DFT results

r2SCAN on rescaled PBEsol geometries predicts that (110) cleavage with Ni replacing Fe atoms at the fracture plane in cubic elemental iron (Fe) [Im-3m] (4.55 Ni per nm² or 1 per 4 primitive cells of the plane, neutral cell, cut between atomic planes 1.97 Å apart) (remark: not checked against measurements) has a change in the rigid work of separation per Ni atom (from the pure crystal's) of -0.16 eV, a peak traction (in rigid separation, estimated at PBEsol's peak opening) of 32.9 GPa and a relative change in the peak traction (from the pure crystal's, estimated at PBEsol's peak opening) of -0.5 %.